Simulation summary

Bi1 Sb1 Te3 in R3m was studied in vdW-DF-cx, where its density equals 7.21 g/cm³ and its energy above competing phases equals -1 meV/atom.
Within DFT-r2SCAN, La3 O1 Si2 in C2/c is found to have a formation energy of -1.50 eV per atom.